Calculated properties

Formula; System; Theory; Remark; ⁷¹Ga quadrupolar coupling constant C_Q [MHz]
amorphous Ga-Zn oxide (Ga:Zn = 2:1); "Ga atom (bonded to 3 O and 1 H; to 4 O without the defect; 1.60 Å from the defect) at an O vacancy holding one H (charge +1; as H on metal; the missing O was bonded to 3 Ga; nearest metals Ga at 1.6 Å, Ga at 2.2 Å, Ga at 2.7 Å, Zn at 3.2 Å and Ga at 3.5 Å)"; LAK on r²SCAN geometries; "such values missed their lab check; a learned potential made the glass"; 20.6